DFT results

* Lu2AgTl (Fm-3m): rev-vdW-DF2 (remark: doubtful: the pseudopotential, basis or grid may have caused an error; without LO-TO splitting) highest optical phonon frequency at Γ 101 cm⁻¹
* C15 CaPd<sub>2</sub>, under 4 GPa: DFT-r2SCAN calculated bandgap 0.00 eV